Calculated properties

At the r2SCAN with semicore states level, a Ga atom (bonded to 4 O at 1.82 to 1.87 Å) (the 2nd highest in coupling of 3 such) in a-InGaZnO4 at a low density of 5.24 g/cm³ (defect-free, quenched sample 4) (remark: such values missed their lab check; a learned potential made the glass) shows a ⁷¹Ga QCC (C_Q) of 15.9 MHz.